Simulation summary

amorphous Ga-Zn-O with Ga:Zn = 1:2, O atom (bonded to 1 Ga and 2 Zn; to 1 Ga and 3 Zn without the defect; 2.89 Å from the defect) at an O vacancy holding one H (charge +1; as H on metal; the missing O was bonded to 3 Ga; nearest metals Ga at 1.8 Å, Ga at 1.9 Å, Ga at 2.5 Å, Zn at 3.4 Å and Zn at 3.6 Å) by r²SCAN (remark: not checked against measurements; a learned potential made the glass; includes a lasting rearrangement of the glass; without the cell's charged background, about 0.2 eV higher per unit of positive charge; with the core hole its sign may differ) → O 1s binding energy shift in the initial-state approximation, relative to the O mean in the pristine film -0.08 eV, initial-state O 1s core-level binding energy shift relative to the same atom in the defect-free structure -0.10 eV
amorphous phase of In-Ga-Zn-O with 1:3:2 cation stoichiometry, O atom (bonded to 1 In, 1 Ga and 2 Zn; 3.91 Å from the defect) at interstitial H (charge -1; as H on metal; nearest metals Zn at 1.8 Å, In at 2.0 Å, Zn at 2.6 Å, Ga at 2.8 Å and Ga at 2.9 Å) by r²SCAN (remark: not checked against measurements; a learned potential made the glass; usually not the lowest form at this charge; without the cell's charged background, about 0.2 eV higher per unit of positive charge; with the core hole its sign may differ) → O 1s binding energy shift in the initial-state approximation, relative to the O mean in the pristine film -0.21 eV, initial-state O 1s core-level binding energy shift relative to the same atom in the defect-free structure -0.27 eV
amorphous In-Zn-O with In:Zn = 5:1, O atom (bonded to 3 In and 1 Zn; to 4 In without the defect; 3.36 Å from the defect) at interstitial H (charge -1; as a hydroxyl; nearest metals In at 2.6 Å, In at 2.7 Å, In at 2.7 Å, In at 3.0 Å and In at 3.1 Å) by r²SCAN (remark: not checked against measurements; a learned potential made the glass; it may ionize in a larger cell; metals trap two of the electrons, and in HSE06 such forms are almost never as stable as charge +1; includes a lasting rearrangement of the glass; without the cell's charged background, about 0.2 eV higher per unit of positive charge; with the core hole its sign may differ) → O 1s binding energy shift in the initial-state approximation, relative to the O mean in the pristine film 0.30 eV, initial-state O 1s core-level binding energy shift relative to the same atom in the defect-free structure 0.41 eV
amorphous In-Zn oxide (In:Zn = 2:1), O atom (bonded to 2 In and 2 Zn; 3.69 Å from the defect) at an O vacancy holding one H (charge +1; as H on metal; the missing O was bonded to 3 In and 1 Zn; nearest metals In at 2.1 Å, Zn at 2.4 Å, In at 2.6 Å, In at 2.7 Å and In at 3.0 Å) by r²SCAN (remark: not checked against measurements; a learned potential made the glass; includes a lasting rearrangement of the glass; without the cell's charged background, about 0.2 eV higher per unit of positive charge; with the core hole its sign may differ) → O 1s binding energy shift in the initial-state approximation, relative to the O mean in the pristine film -0.48 eV, initial-state O 1s core-level binding energy shift relative to the same atom in the defect-free structure 0.21 eV
amorphous phase of In-Ga-Zn-O with 1:2:1 cation stoichiometry, O atom (bonded to 1 In and 2 Ga; 3.05 Å from the defect) at an O vacancy (charge +2; the missing O was bonded to 2 In, 1 Ga and 1 Zn; nearest metals Ga at 2.1 Å, In at 2.3 Å, Zn at 2.6 Å, In at 3.1 Å and Zn at 3.3 Å) by r²SCAN (remark: not checked against measurements; a learned potential made the glass; without the cell's charged background, about 0.2 eV higher per unit of positive charge; with the core hole its sign may differ) → O 1s binding energy shift in the initial-state approximation, relative to the O mean in the pristine film 0.33 eV, initial-state O 1s core-level binding energy shift relative to the same atom in the defect-free structure 0.14 eV
amorphous In-Ga-O with In:Ga = 1:2, O atom (bonded to 1 In and 2 Ga; 2.88 Å from the defect) at an O vacancy holding one H (charge -1; as H on metal; the missing O was bonded to 3 Ga; nearest metals Ga at 1.9 Å, Ga at 2.1 Å, Ga at 2.4 Å, Ga at 2.7 Å and Ga at 3.4 Å) by r²SCAN (remark: not checked against measurements; a learned potential made the glass; it may ionize in a larger cell; metals trap two of the electrons, and in HSE06 such forms are almost never as stable as charge +1; without the cell's charged background, about 0.2 eV higher per unit of positive charge; with the core hole its sign may differ) → O 1s binding energy shift in the initial-state approximation, relative to the O mean in the pristine film -0.26 eV, initial-state O 1s core-level binding energy shift relative to the same atom in the defect-free structure -0.41 eV
amorphous InGaZnO4 (cooled at 270 K/ps), O atom (bonded to 2 In, 1 Ga and 1 Zn; 2.87 Å from the defect) at an O vacancy with one H 2.3 Å away (charge -1; as H on metal; the missing O was bonded to 2 In and 2 Zn; the metals nearest to the vacant site are Zn at 1.6 Å, In at 1.8 Å, Zn at 1.9 Å, In at 2.3 Å and Ga at 3.4 Å) by r²SCAN (remark: not checked against measurements; a learned potential made the glass; it may ionize in a larger cell; metals trap two of the electrons, and in HSE06 such forms are almost never as stable as charge +1; without the cell's charged background, about 0.2 eV higher per unit of positive charge; with the core hole its sign may differ) → O 1s binding energy shift in the initial-state approximation, relative to the O mean in the pristine film 0.14 eV, initial-state O 1s core-level binding energy shift relative to the same atom in the defect-free structure 0.06 eV
amorphous In-Ga-O with In:Ga = 2:1, O atom (bonded to 2 In and 1 Ga; to 3 In and 1 Ga without the defect; 2.80 Å from the defect) at an O vacancy (charge +2; the missing O was bonded to 1 In and 2 Ga; nearest metals Ga at 2.6 Å, In at 2.7 Å, In at 2.9 Å, Ga at 2.9 Å and Ga at 3.5 Å) by r²SCAN (remark: not checked against measurements; a learned potential made the glass; includes a lasting rearrangement of the glass; without the cell's charged background, about 0.2 eV higher per unit of positive charge; with the core hole its sign may differ) → O 1s binding energy shift in the initial-state approximation, relative to the O mean in the pristine film 0.14 eV, initial-state O 1s core-level binding energy shift relative to the same atom in the defect-free structure -0.46 eV
amorphous phase of In-Ga-Zn-O with 2:1:1 cation stoichiometry, O atom (bonded to 1 In, 1 Ga and 1 Zn; 3.13 Å from the defect) at an O vacancy with one H 3.4 Å away (charge -1; as H on metal; the missing O was bonded to 3 In and 1 Zn; the metals nearest to the vacant site are Ga at 1.6 Å, In at 1.7 Å, In at 2.4 Å, Zn at 3.0 Å and In at 3.6 Å) by r²SCAN (remark: not checked against measurements; a learned potential made the glass; metals trap two of the electrons, and in HSE06 such forms are almost never as stable as charge +1; without the cell's charged background, about 0.2 eV higher per unit of positive charge; with the core hole its sign may differ) → O 1s binding energy shift in the initial-state approximation, relative to the O mean in the pristine film -0.36 eV, initial-state O 1s core-level binding energy shift relative to the same atom in the defect-free structure 0.01 eV
amorphous In-Zn oxide (In:Zn = 1:2), O atom (bonded to 2 In and 2 Zn; 3.99 Å from the defect) at interstitial H (charge +1; as a hydroxyl; nearest metals Zn at 2.5 Å, Zn at 2.6 Å, Zn at 2.6 Å, Zn at 2.7 Å and Zn at 2.9 Å) by r²SCAN (remark: not checked against measurements; a learned potential made the glass; without the cell's charged background, about 0.2 eV higher per unit of positive charge; with the core hole its sign may differ) → O 1s binding energy shift in the initial-state approximation, relative to the O mean in the pristine film -0.13 eV, initial-state O 1s core-level binding energy shift relative to the same atom in the defect-free structure 0.00 eV
amorphous phase of In-Ga-Zn-O with 1:1:2 cation stoichiometry, O atom (bonded to 1 In, 1 Ga and 1 Zn; 3.72 Å from the defect) at interstitial H (charge +1; as a hydroxyl; nearest metals Zn at 2.4 Å, Zn at 2.4 Å, Zn at 2.5 Å, In at 2.7 Å and Zn at 2.8 Å) by r²SCAN (remark: not checked against measurements; a learned potential made the glass; includes a lasting rearrangement of the glass; without the cell's charged background, about 0.2 eV higher per unit of positive charge; with the core hole its sign may differ) → O 1s binding energy shift in the initial-state approximation, relative to the O mean in the pristine film -0.23 eV, initial-state O 1s core-level binding energy shift relative to the same atom in the defect-free structure 0.11 eV
amorphous Ga-Zn-O with Ga:Zn = 2:1, O atom (neighbours Ga at 1.85 Å (which has 4 O), Ga at 1.87 Å (5 O), Zn at 1.98 Å (4 O); 3.85 Å from the defect) at interstitial H (charge -1; as H on metal; nearest metals Ga at 1.6 Å, Ga at 2.0 Å, Ga at 2.5 Å, Ga at 3.1 Å and Zn at 3.4 Å) by r²SCAN (remark: not checked against measurements; a learned potential made the glass; usually not the lowest form at this charge; without the cell's charged background, about 0.2 eV higher per unit of positive charge; with the core hole its sign may differ) → O 1s binding energy shift in the initial-state approximation, relative to the O mean in the pristine film -0.33 eV, initial-state O 1s core-level binding energy shift relative to the same atom in the defect-free structure -0.54 eV
amorphous Ga-Zn-O with Ga:Zn = 1:5, O atom (neighbours Ga at 1.84 Å (which has 4 O), Zn at 1.93 Å (4 O), Zn at 2.03 Å (5 O), Zn at 2.04 Å (4 O); 3.05 Å from the defect) at interstitial H (charge -1; as H on metal; nearest metals Zn at 1.7 Å, Zn at 1.8 Å, Zn at 2.9 Å, Zn at 3.0 Å and Ga at 3.1 Å) by r²SCAN (remark: not checked against measurements; a learned potential made the glass; usually not the lowest form at this charge; without the cell's charged background, about 0.2 eV higher per unit of positive charge; with the core hole its sign may differ) → O 1s binding energy shift in the initial-state approximation, relative to the O mean in the pristine film -0.03 eV, initial-state O 1s core-level binding energy shift relative to the same atom in the defect-free structure 0.43 eV
amorphous Ga2O3, O atom (bonded to 2 Ga; 2.78 Å from the defect) at interstitial H (charge -1; as H on metal; nearest metals Ga at 1.6 Å, Ga at 2.0 Å, Ga at 3.1 Å, Ga at 3.6 Å and Ga at 3.6 Å) by r²SCAN (remark: not checked against measurements; a learned potential made the glass; usually not the lowest form at this charge; without the cell's charged background, about 0.2 eV higher per unit of positive charge; with the core hole its sign may differ) → O 1s binding energy shift in the initial-state approximation, relative to the O mean in the pristine film -0.73 eV, initial-state O 1s core-level binding energy shift relative to the same atom in the defect-free structure 0.02 eV
amorphous phase of In-Ga-Zn-O with 2:1:3 cation stoichiometry, O atom (bonded to 2 In, 1 Ga and 1 Zn; 2.75 Å from the defect) at an O vacancy holding one H (charge -1; as H on metal; the missing O was bonded to 2 In and 1 Ga; nearest metals Ga at 2.0 Å, In at 2.4 Å, In at 2.4 Å, Zn at 3.1 Å and Ga at 3.1 Å) by r²SCAN (remark: not checked against measurements; a learned potential made the glass; it may ionize in a larger cell; metals trap two of the electrons, and in HSE06 such forms are almost never as stable as charge +1; includes a lasting rearrangement of the glass; without the cell's charged background, about 0.2 eV higher per unit of positive charge; with the core hole its sign may differ) → O 1s binding energy shift in the initial-state approximation, relative to the O mean in the pristine film -0.35 eV, initial-state O 1s core-level binding energy shift relative to the same atom in the defect-free structure 0.15 eV
amorphous phase of In-Ga-Zn-O with 10:1:1 cation stoichiometry, O atom (bonded to 4 In; 3.42 Å from the defect) at interstitial H (charge -1; as a hydroxyl; nearest metals In at 2.5 Å, In at 2.7 Å, In at 2.8 Å, Ga at 2.8 Å and Ga at 2.9 Å) by r²SCAN (remark: not checked against measurements; a learned potential made the glass; it may ionize in a larger cell; metals trap two of the electrons, and in HSE06 such forms are almost never as stable as charge +1; without the cell's charged background, about 0.2 eV higher per unit of positive charge; with the core hole its sign may differ) → O 1s binding energy shift in the initial-state approximation, relative to the O mean in the pristine film -0.03 eV, initial-state O 1s core-level binding energy shift relative to the same atom in the defect-free structure 0.03 eV
amorphous In-Ga-O with In:Ga = 1:5, O atom (bonded to 1 In and 2 Ga; 3.92 Å from the defect) at an O vacancy (charge +2; the missing O was bonded to 3 Ga; nearest metals Ga at 2.2 Å, Ga at 2.6 Å, Ga at 2.9 Å, Ga at 3.1 Å and Ga at 3.1 Å) by r²SCAN (remark: not checked against measurements; a learned potential made the glass; without the cell's charged background, about 0.2 eV higher per unit of positive charge; with the core hole its sign may differ) → O 1s binding energy shift in the initial-state approximation, relative to the O mean in the pristine film 0.41 eV, initial-state O 1s core-level binding energy shift relative to the same atom in the defect-free structure 0.49 eV
amorphous In-Ga-Zn oxide (In:Ga:Zn = 1:4:1), O atom (bonded to 3 Ga; 3.94 Å from the defect) at an O vacancy holding two H (charge +2; as one H on metal and a hydroxyl; the missing O was bonded to 1 In, 1 Ga and 1 Zn; nearest metals Ga at 2.1 Å, Zn at 2.2 Å, In at 2.7 Å, Ga at 2.8 Å and Zn at 3.1 Å) by r²SCAN (remark: not checked against measurements; a learned potential made the glass; without the cell's charged background, about 0.2 eV higher per unit of positive charge; with the core hole its sign may differ) → O 1s binding energy shift in the initial-state approximation, relative to the O mean in the pristine film 0.43 eV, initial-state O 1s core-level binding energy shift relative to the same atom in the defect-free structure 0.17 eV
amorphous In-Ga-O with In:Ga = 1:1, O atom (bonded to 3 In and 1 Ga; 3.02 Å from the defect) at an O vacancy holding one H (charge -1; as H on metal; the missing O was bonded to 1 In and 3 Ga; nearest metals In at 1.5 Å, Ga at 1.7 Å, Ga at 2.1 Å, Ga at 2.7 Å and Ga at 3.0 Å) by r²SCAN (remark: not checked against measurements; a learned potential made the glass; metals trap two of the electrons, and in HSE06 such forms are almost never as stable as charge +1; includes a lasting rearrangement of the glass; without the cell's charged background, about 0.2 eV higher per unit of positive charge; with the core hole its sign may differ) → O 1s binding energy shift in the initial-state approximation, relative to the O mean in the pristine film 0.48 eV, initial-state O 1s core-level binding energy shift relative to the same atom in the defect-free structure -0.27 eV
amorphous In-Ga-Zn oxide (In:Ga:Zn = 3:1:1), O atom (bonded to 1 In and 2 Ga; 2.86 Å from the defect) at an O vacancy (charge +2; the missing O was bonded to 2 In, 1 Ga and 1 Zn; nearest metals Zn at 2.3 Å, In at 2.5 Å, In at 2.7 Å, Ga at 2.9 Å and In at 3.1 Å) by r²SCAN (remark: not checked against measurements; a learned potential made the glass; without the cell's charged background, about 0.2 eV higher per unit of positive charge; with the core hole its sign may differ) → O 1s binding energy shift in the initial-state approximation, relative to the O mean in the pristine film 0.22 eV, initial-state O 1s core-level binding energy shift relative to the same atom in the defect-free structure 0.37 eV
amorphous In2O3, O atom (bonded to 3 In; 2.85 Å from the defect) at interstitial H (charge -1; as a hydroxyl; nearest metals In at 2.7 Å, In at 2.8 Å, In at 2.9 Å, In at 3.2 Å and In at 3.7 Å) by r²SCAN (remark: not checked against measurements; a learned potential made the glass; metals trap two of the electrons, and in HSE06 such forms are almost never as stable as charge +1; without the cell's charged background, about 0.2 eV higher per unit of positive charge; with the core hole its sign may differ) → O 1s binding energy shift in the initial-state approximation, relative to the O mean in the pristine film -0.57 eV, initial-state O 1s core-level binding energy shift relative to the same atom in the defect-free structure 0.13 eV
amorphous In-Zn-O with In:Zn = 1:5, O atom (bonded to 1 In and 3 Zn; 4.00 Å from the defect) at interstitial H (charge +1; as a hydroxyl; nearest metals Zn at 2.2 Å, Zn at 2.3 Å, Zn at 2.5 Å, Zn at 2.8 Å and Zn at 2.9 Å) by r²SCAN (remark: not checked against measurements; a learned potential made the glass; without the cell's charged background, about 0.2 eV higher per unit of positive charge; with the core hole its sign may differ) → O 1s binding energy shift in the initial-state approximation, relative to the O mean in the pristine film 0.00 eV, initial-state O 1s core-level binding energy shift relative to the same atom in the defect-free structure 0.10 eV
amorphous Ga-Zn-O with Ga:Zn = 1:1, O atom (bonded to 2 Ga and 2 Zn; 3.14 Å from the defect) at interstitial H (charge -1; as H on metal; nearest metals Zn at 1.7 Å, Zn at 1.7 Å, Ga at 2.6 Å, Ga at 3.0 Å and Zn at 3.4 Å) by r²SCAN (remark: not checked against measurements; a learned potential made the glass; the structure isn't a minimum in HSE06; usually not the lowest form at this charge; without the cell's charged background, about 0.2 eV higher per unit of positive charge; with the core hole its sign may differ) → O 1s binding energy shift in the initial-state approximation, relative to the O mean in the pristine film 0.45 eV, initial-state O 1s core-level binding energy shift relative to the same atom in the defect-free structure 0.10 eV
amorphous Ga-Zn-O with Ga:Zn = 5:1, O atom (bonded to 3 Ga; 3.36 Å from the defect) at an O vacancy holding one H (charge +1; as H on metal; the missing O was bonded to 3 Ga; nearest metals Ga at 1.7 Å, Ga at 1.8 Å, Ga at 2.6 Å, Ga at 3.3 Å and Ga at 3.4 Å) by r²SCAN (remark: not checked against measurements; a learned potential made the glass; includes a lasting rearrangement of the glass; without the cell's charged background, about 0.2 eV higher per unit of positive charge; with the core hole its sign may differ) → O 1s binding energy shift in the initial-state approximation, relative to the O mean in the pristine film 0.72 eV, initial-state O 1s core-level binding energy shift relative to the same atom in the defect-free structure -0.08 eV